DFT results

## N adsorbed on clean Nb(110), coverage 19.6 nm⁻², 0.92 nm² cell
r2SCAN+rVV10 results
remark: from a provisional projection
mean ICOHP of the intact Nb–Nb back bonds before modification, for surface Nb bonded to 3 N of the added atoms: -1.99 eV
mean ICOHP per intact Nb–Nb back bond in the modified surface, surface Nb carrying 3 added N: -1.15 eV